DFT results

1. Nb at the coincidence interface of Mo(110) with Ti-terminated TiN(111), one solute atom per 0.98 nm², matched at 14:13 surface cells, rotated by 0.8°, TiN strained by 0.2% and -2.7%: r²SCAN (remark: this method missed its lab check; an idealized interface, with no sites tried inside the TiN) Rice-Wang change in the work of separation per solute atom (negative if embrittling) (solute on the TiN fracture surface) 1.62 eV, change in the work of separation per area (solute on the TiN fracture surface) 0.26 J/m²
2. S substituting for Si at the Σ11 (113)[1-10] symmetric tilt grain boundary in fluorite CoSi2, one solute atom per 0.94 nm²: RPBE (remark: not checked against measurements; the fracture surfaces are metastable) Rice-Wang change in the work of separation per solute atom (negative if embrittling) (solute at its most stable site on either fracture surface) -1.76 eV
3. Mn-doped Σ13 (431)[1̄11] symmetric tilt grain boundary in fcc Cu, solute concentration at the boundary of 1 atom/0.98 nm²: GGA-PBEsol (remark: only its sign in r2SCAN was checked against measurements) Rice-Wang change in the work of separation per solute atom (negative if embrittling) (solute at its most stable site on either fracture surface) 0.36 eV
4. P substituting for W at the coincidence interface of tetragonal WSi2(110) with Ti-terminated TiN(111), one solute atom per 0.71 nm², matched at 4:9 surface cells, rotated by 0.2°, TiN strained by 1.2% and 0.4%: r²SCAN (remark: this method missed its lab check; an idealized interface, with no sites tried inside the TiN; the conductor would break within itself first) Rice-Wang change in the work of separation per solute atom (negative if embrittling) (solute on the TiN fracture surface) -2.74 eV, change in the work of separation per area (solute on the TiN fracture surface) -0.62 J/m²
5. Cl-for-Ni substitution at the Σ7 (321)[1̄11] STGB of CsCl-type NiAl, solute concentration at the boundary of 1 atom/0.92 nm²: r²SCAN (remark: not checked against measurements) Rice-Wang change in the work of separation per solute atom (negative if embrittling) (solute at its most stable site on either fracture surface) -4.10 eV, change in the work of separation per area (solute at its most stable site on either fracture surface) -0.71 J/m², free-surface segregation energy from a substitutional site in bulk NiAl (negative if bound) (solute at its most stable site on either fracture surface) -5.69 eV
6. Ru(0001)/β-Si₃N₄(0001) CSL heterointerface containing P, Γ = 1/1.58 atoms/nm², 25:3 interface supercell, twisted by 30°, Si₃N₄ lattice strained 2.6% and 2.6%: RPBE (remark: the same calculation in r2SCAN missed its lab check; an idealized interface, with no sites tried inside the Si3N4; includes a transfer of charge that parted faces wouldn't have) Rice-Wang change in the work of separation per solute atom (negative if embrittling) (solute on the Si3N4 fracture surface) 1.28 eV
7. substitutional Cl on the Al site at the Σ3 (111)[11̄0] symmetric tilt grain boundary of CsCl-type RuAl, solute concentration at the boundary of 1 atom/0.62 nm²: r²SCAN (remark: not checked against measurements; the fracture surfaces are metastable) Rice-Wang change in the work of separation per solute atom (negative if embrittling) (solute at its most stable site on either fracture surface) -4.12 eV, change in the work of separation per area (solute at its most stable site on either fracture surface) -1.07 J/m², free-surface segregation energy from a substitutional site in bulk RuAl (negative if bound) (solute at its most stable site on either fracture surface) -5.13 eV
8. RuAl(110) / TaN(0001) (WC type, Ta-terminated) coincidence interface containing interstitial B, Γ = 1/1.51 atoms/nm², 6:10 interface supercell, twisted by 24.7°, TaN lattice strained 1.6% and -0.5%: GGA-PBEsol (remark: the same calculation in r2SCAN missed its lab check; an idealized interface, with no sites tried inside the TaN; the conductor would break within itself first) Rice-Wang change in the work of separation per solute atom (negative if embrittling) (solute on the RuAl fracture surface) -0.29 eV
9. Ge at the Σ5 (210)[001] symmetric tilt grain boundary in bcc Mo, one solute atom per 0.89 nm²: r²SCAN (remark: only its sign was checked against measurements) Rice-Wang change in the work of separation per solute atom (negative if embrittling) (solute at its most stable site on either fracture surface) -1.27 eV, change in the work of separation per area (solute at its most stable site on either fracture surface) -0.23 J/m²
10. interstitial O at the coincidence interface of tetragonal MoSi2(110) with bcc Ta(110), one solute atom per 1.06 nm², matched at 3:7 surface cells, rotated by 24.7°, Ta strained by 1.4% and -3.1%: r²SCAN (remark: this method missed its lab check; an idealized interface, with no sites tried inside the Ta; the conductor would break within itself first) Rice-Wang change in the work of separation per solute atom (negative if embrittling) (solute on the MoSi2 fracture surface) 0.37 eV, change in the work of separation per area (solute on the MoSi2 fracture surface) 0.06 J/m²
11. Co at the coincidence boundary between Cu (001) and TiN (001), Γ = 1/0.83 atoms/nm², 13:9 interface supercell, twisted by 33.7°, TiN lattice strained 1.5% and 1.5%: RPBE (remark: the same calculation in r2SCAN missed its lab check; an idealized interface, with no sites tried inside the TiN) Rice-Wang change in the work of separation per solute atom (negative if embrittling) (solute on the TiN fracture surface) 2.37 eV
12. Si substituting on the Cu site at the (211) twin interface in the θ phase CuAl₂, solute concentration at the boundary of 1 atom/0.74 nm²: r²SCAN (remark: not checked against measurements) Rice-Wang change in the work of separation per solute atom (negative if embrittling) (solute at its most stable site on either fracture surface) -0.73 eV, change in the work of separation per area (solute at its most stable site on either fracture surface) -0.16 J/m², free-surface segregation energy from a substitutional site in bulk CuAl2 (negative if bound) (solute at its most stable site on either fracture surface) -0.89 eV
13. Si at the (11-21)[1-100] symmetric tilt grain boundary in hcp Ru, one solute atom per 0.84 nm²: GGA-PBEsol (remark: only its sign in r2SCAN was checked against measurements) Rice-Wang change in the work of separation per solute atom (negative if embrittling) (solute at its most stable site on either fracture surface) -1.23 eV
14. interstitial N at the C54-TiSi₂(001)/Ti-terminated TiN(111) coincidence interface, one solute atom per 1.38 nm², matched at 7:19 surface cells, rotated by 4.2°, TiN strained by -3.1% and -3.6%, with a the shortest axis and c the longest: r²SCAN (remark: this method missed its lab check; an idealized interface, with no sites tried inside the TiN; may not be fully relaxed; the host has moments that may be an artifact; the interface was relaxed in a higher electronic state; the conductor would break within itself first) Rice-Wang change in the work of separation per solute atom (negative if embrittling) (solute on the TiN fracture surface) -0.72 eV, change in the work of separation per area (solute on the TiN fracture surface) -0.08 J/m²
15. Co at the coincidence interface of Cu(111) with N-terminated WC-type TaN(0001), one solute atom per 0.66 nm², matched at 4:3 surface cells, rotated by 30°, TaN strained by -0.6% and -0.6%: RPBE (remark: the same calculation in r2SCAN missed its lab check; an idealized interface, with no sites tried inside the TaN; the fracture surfaces are metastable) Rice-Wang change in the work of separation per solute atom (negative if embrittling) (solute on the Cu fracture surface) 0.46 eV
16. substitutional Ti on the Al site at the Σ3 (112)[11̄0] symmetric tilt grain boundary of CsCl-type IrAl, solute concentration at the boundary of 1 atom/0.88 nm²: GGA-PBEsol (remark: not checked against measurements) Rice-Wang change in the work of separation per solute atom (negative if embrittling) (solute at its most stable site on either fracture surface) -0.19 eV